DFT results

Task: estimate the HSE06 hybrid DFT result for triclinic TaV₅Nb in P1̄ (at 5 GPa).
Answer: calculated E_gap 0.00 eV

Task: estimate the r2SCAN meta-GGA result for CdPbAs2 in I-42d (on the lattice of CdGeAs2).
Answer: calculated E_gap 0.00 eV

Task: estimate the WC+SOC result for Mg6Rh2Pt in P-3m1 (+2% biaxial strain in the (0001) plane).
Answer: calculated E_gap 0.00 eV

Task: estimate the HSE06 hybrid DFT result for tetragonal Ru₆CoSi₇ in P4/mmm.
Answer: calculated E_gap 0.00 eV

Q: What does DFT (PBEsol) give for tetragonal Ni₇CuN₂ in P4/mmm?
A: The calculated E_gap is 0.00 eV.

Q: What does HSE06 hybrid DFT give for orthorhombic chromium thiochloride in Pmmn (-0.5% biaxial strain in the (001) plane) (remark: doubtful)?
A: The calculated E_gap is 1.72 eV.

Q: What does HSE06 hybrid DFT give for monoclinic Ag₄Au₅Zn in P2/m (+0.5% uniaxial strain along [100])?
A: The calculated E_gap is 0.00 eV.

Task: estimate the HSE06 hybrid DFT result for tetragonal CsCoC₄O₄ in I4̄ (-1.5% biaxial strain in the (001) plane, other dimensions held).
Answer: calculated E_gap 4.99 eV

Q: What does r2SCAN meta-GGA give for monoclinic CeAs₅ in P2₁/m?
A: The calculated E_gap is 0.00 eV.

Task: estimate the r²SCAN+D3(BJ) result for triclinic C₆H₁₂Cl₂HgN₄Se₃ in P1̄.
Answer: calculated E_gap 2.35 eV

Q: What does r²SCAN+SOC give for Nb2As2P in Cm?
A: The calculated E_gap is 0.00 eV.

Task: estimate the mBJ result for tetragonal Ba₂ScAgO₄ in P4/mmm.
Answer: calculated E_gap 3.29 eV